At the DFT-r2SCAN level, hexagonal Ga3Ni2RhZr3 (P-62m, No. 189) shows an E_f of -0.75 eV per atom.

According to DFT-PBEsol, cubic CoCaLiH6 (F-43m, No. 216) has an E_f of -0.49 eV per atom.